DFT-r2SCAN predicts that W at the Σ3 (111)[1-10] symmetric tilt grain boundary (coherent twin) in fcc Ir (substituting for Ir, 1.3 solute atoms per nm²) has a shortest W-Ir distance of 2.70 Å, a Bader charge of the W solute of 1.37 e and an expansion normal to the boundary, relative to the clean one of 0.01 Å.